First-principles data

B4N3Sb in Amm2 / r²SCAN / ρ: 3.902 g/cm^3 / mean NN distance: 1.543 angstrom / length of lattice vector a: 2.640 angstrom / b lattice parameter: 7.632 angstrom / c-axis lattice parameter: 8.746 angstrom / average of the 4 shortest interatomic distances from the Sb site: 2.380 angstrom
NbSnV2 in Ama2 / r²SCAN / ρ: 7.965 g/cm^3 / mean NN distance: 2.591 angstrom / length of lattice vector a: 5.090 angstrom / b lattice parameter: 6.961 angstrom / c-axis lattice parameter: 7.378 angstrom / average of the 12 shortest interatomic distances from the Sn site: 2.844 angstrom
Co3RuTaTi in R3m / GGA-PBEsol / ρ: 11.04 g/cm^3 / mean NN distance: 2.493 angstrom / length of lattice vector a: 4.705 angstrom / c-axis lattice parameter: 11.93 angstrom / average of the 16 shortest interatomic distances from the Ta site: 2.823 angstrom
FeOI in P2/c / rVV10 / ρ: 5.331 g/cm^3 / mean NN distance: 2.224 angstrom / length of lattice vector a: 3.677 angstrom / b lattice parameter: 8.964 angstrom / c-axis lattice parameter: 5.216 angstrom / conventional-cell β: 133.9 deg
Os5Ir in Amm2 / GGA-PBEsol / ρ: 22.75 g/cm^3 / mean NN distance: 2.666 angstrom / length of lattice vector a: 4.317 angstrom / b lattice parameter: 2.725 angstrom / c-axis lattice parameter: 14.19 angstrom / average of the 12 shortest interatomic distances from the Os site: 2.698 angstrom
Al6As5Sb in Pm / r²SCAN / ρ: 3.810 g/cm^3 / mean NN distance: 2.471 angstrom / length of lattice vector a: 7.057 angstrom / b lattice parameter: 4.074 angstrom / c-axis lattice parameter: 9.980 angstrom / conventional-cell β: 90.02 deg
Co2MgSi in Fm-3m / r²SCAN / ρ: 6.314 g/cm^3 / mean NN distance: 2.441 angstrom / length of lattice vector a: 5.637 angstrom / average of the 8 shortest interatomic distances from the Mg site: 2.441 angstrom
F2Hg in P42/mnm / GGA-PBEsol / ρ: 7.889 g/cm^3 / length of lattice vector a: 5.226 angstrom / c-axis lattice parameter: 3.678 angstrom / average of the 6 shortest interatomic distances from the Hg site: 2.307 angstrom
Pt2SSe5Zr in Cm / HSE06+D3 / ρ: 7.461 g/cm^3 / mean NN distance: 2.495 angstrom / length of lattice vector a: 18.44 angstrom / b lattice parameter: 3.695 angstrom / c-axis lattice parameter: 5.936 angstrom / conventional-cell β: 91.78 deg
PbOsF6 in R-3 / GGA-PBEsol / ρ: 7.971 g/cm^3 / mean NN distance: 2.040 angstrom / length of lattice vector a: 7.215 angstrom / average of the 12 shortest interatomic distances from the Pb site: 2.735 angstrom
Ag2HgSiSe2Te2 in Cm, Cm order with 58% unlike pairs / r²SCAN / ρ: 6.239 g/cm^3 / mean NN distance: 2.503 angstrom / length of lattice vector a: 12.25 angstrom / b lattice parameter: 8.618 angstrom / c-axis lattice parameter: 8.649 angstrom / conventional-cell β: 90.91 deg
In2S in C2/m / GGA-PBEsol / ρ: 5.819 g/cm^3 / mean NN distance: 2.670 angstrom / length of lattice vector a: 13.01 angstrom / b lattice parameter: 3.845 angstrom / c-axis lattice parameter: 6.126 angstrom / conventional-cell β: 103.0 deg [lab value: In2S (phase not stated): density = 5.87 g/cm³]